Simulation summary

With PET-MAD-S 1.6 (machine-learned potential), we obtain for Cd3Zn3SeTe5 in P3m1 a V/N of 30.8 Å3/atom.

With PET-OMAD-S+D3(BJ) (machine-learned potential), we obtain for Xe in Im-3m, cubic a total energy with respect to the face-centered cubic phase of 8.84 meV/atom.